First-principles data

monoclinic SnPt4 (space group No. 15), neutral Va_Sn defect, 30-atom supercell
functional: DFT-r2SCAN
average nearest-neighbor outward relaxation at the defect site: -0.059 Å
maximum host-atom displacement Δr_max: 0.099 Å

Nb6ZrV2Cr3 (space group Cmmm)
functional: DFT-PBEsol
ΔEf: 0.11 eV atom⁻¹

In4Ga3As3Sb4 (space group P1), Cd substituting for In (site 1 of 4), 1 in 8
functional: DFT-HSE06
remark: doubtful: it includes the strain energy of another functional's geometry
substitution energy: 0.69 eV

CsRb4I5 (space group R-3m)
functional: DFT-r2SCAN
average electron effective mass: 0.35 m0

monoclinic Zn2SrK2S4(010) (space group No. 12), film thickness 6.0 Å
functional: PBEsol+D3(BJ)
remark: doubtful: it includes the strain energy of another functional's geometry
γ_surf: 0.90 J/m²

rhombohedral GaPtCoTi (space group No. 160), Al_Ga defect, site fraction 1/8
functional: DFT-r2SCAN
electronic DOS in a window of about ±0.4 eV centered on the Fermi energy: 0.227 states/eV per atom
cell spin magnetic moment: 0.004 Bohr magnetons
highest spin moment of any atom: 1.696 Bohr magnetons

monoclinic SnIn3Pt2Ca2 (space group No. 8), Zn_In defect (next to 5 Ca, 3 In, 3 Pt and 1 Sn), 16.7% Zn-doped
functional: DFT-r2SCAN
a-axis length: 10.53 Å
unit-cell edge length b: 4.412 Å
unit cell dimension c: 7.656 Å
mean dopant-site bond length (CN = 12): 3.120 Å
change in cell volume per atom: -1.745 %

monoclinic Sc3Te2S2(010) (space group No. 12), film thickness 9.4 Å
functional: r2SCAN+SOC
electronic DOS in a window of about ±0.2 eV centered on the Fermi energy: 0.412 states/eV per atom

double perovskite TiZnLa2O6, Se_O defect (site 3 of 3), site fraction 1/24
functional: MS0
remark: doubtful: it includes the strain energy of another functional's geometry
substitution energy: 5.21 eV

HfNbSn2S8, neutral Hf-on-Sn antisite (site 1 of 2) in a sheet, 36-atom cell
functional: r2SCAN+D3(BJ)-ATM
work function: 5.72 eV

TiHf2Te6, neutral Va_Te defect (next to 3 Hf) in a sheet, 27-atom supercell
functional: DFT-r2SCAN
thickness excluding van der Waals radii: 3.579 Å
average nearest-neighbor outward relaxation at the defect site: 0.334 Å
maximum host-atom displacement Δr_max: 0.351 Å

tetragonal Co4Ba4Si3Ge (space group No. 107)
functional: SevenNet-l3i5 (machine-learned potential)
remark: doubtful: it relaxed to a cell whose proportions differ from the given one's by over 8%
incompressibility: 38 GPa

tetragonal AlLa2Mg(110) (space group No. 123), film thickness 8.0 Å
functional: DFT-r2SCAN
average nearest-neighbour interatomic distance: 3.220 Å
geometric slab thickness excluding atomic radii: 5.707 Å
shortest nearest-neighbor distance: 3.107 Å

hexagonal Zr4C3P (space group No. 194), neutral H_i defect, 48-atom supercell
functional: DFT-r2SCAN
electronic DOS in a window of about ±0.4 eV centered on the Fermi energy: 0.192 states/eV per atom

monoclinic Al2CrMnB2 (space group No. 12)
functional: DFT-HSE06
ΔEf: 0.07 eV atom⁻¹

monoclinic In7Au2Ba3 (space group No. 12), neutral Va_Ba defect (16-fold site), 36-atom supercell
functional: DFT-PBEsol
average nearest-neighbor outward relaxation at the defect site: -0.039 Å
maximum host-atom displacement Δr_max: 0.201 Å

MoRu6 (space group C2/m), (001) surface, 11.9 Å film
functional: MS1
work function: 4.18 eV

hexagonal Cu5Mg (space group No. 191), neutral Va_Mg defect, 36-atom supercell
functional: DFT-r2SCAN
electronic DOS in a window of about ±0.4 eV centered on the Fermi energy: 0.315 states/eV per atom

Sn7GeSi6 (space group R3m)
functional: AM05
electronic DOS in a window of about ±0.4 eV centered on the Fermi energy: 0.163 states/eV per atom

orthorhombic NiPt4Fe5(110) (space group No. 47), film thickness 4.3 Å
functional: DFT-HSE06
net magnetic moment μ: 1.98 μB per atom

tetragonal GaPd7Ca2P3 (space group No. 119), neutral Ca_Pd defect (site 3 of 4), 26-atom cell, chemical potentials of the pure elements
functional: TM
remark: doubtful: it includes the strain energy of another functional's geometry
defect formation enthalpy ΔHf: 0.65 eV

orthorhombic Ni2Co (space group No. 71)
functional: r2SCAN+rVV10
electronic DOS in a window of about ±0.4 eV centered on the Fermi energy: 0.897 states/eV per atom
spin polarization ratio near the Fermi energy: -69.54 %
highest spin moment of any atom: 2.023 Bohr magnetons

BaRh2B2 (space group I4/mmm), (101) surface, 7.3 Å film
functional: DFT-HSE06
calculated band gap: 0.00 eV

tetragonal Ti3HfC2N2(110) (space group No. 99), film thickness 6.5 Å
functional: DFT-r2SCAN
γ_surf: 1.48 J/m²

hexagonal AlGa3Se4 (space group No. 186), neutral Va_Ga defect (site 2 of 3), 48-atom cell, chemical potentials of the pure elements
functional: r2SCAN+D3(BJ)
defect formation enthalpy ΔHf: 3.06 eV

Au6Cu7 (space group R-3m), (10-11) surface, 12.6 Å film
functional: r2SCAN+SOC
work function: 4.75 eV

orthorhombic AuMg2 (space group No. 62)
functional: DFT-HSE06
electronic DOS in a window of about ±0.4 eV centered on the Fermi energy: 0.288 states/eV per atom

trigonal TeAsCl (space group No. 156), freestanding sheet, 1 monolayer
functional: rVV10
energy of cleavage: 0.49 J/m²

rhombohedral NiO2 (space group No. 166), freestanding sheet, 2L
functional: MACE-MPA-0+D3(BJ) (machine-learned potential)
energy of cleavage: 0.33 J/m²

monoclinic W4STe7 (space group No. 8), neutral Va_W defect (site 2 of 4), 24-atom cell, chemical potentials of the pure elements
functional: rev-vdW-DF2
remark: doubtful: it includes the strain energy of another functional's geometry
defect formation enthalpy ΔHf: 2.22 eV

cubic InPt4Ba (space group No. 216), neutral Va_Pt defect, 24-atom cell, chemical potentials of the pure elements
functional: DFT (LDA)
remark: doubtful: it includes the strain energy of another functional's geometry
defect formation enthalpy ΔHf: 1.58 eV

tetragonal NiK2Br5 (space group No. 123)
functional: PBEsol+DMFT
maximum PM-phase persistent d-shell moment: 0.671 Bohr magnetons
maximum instantaneous local moment of a d shell: 1.373 Bohr magnetons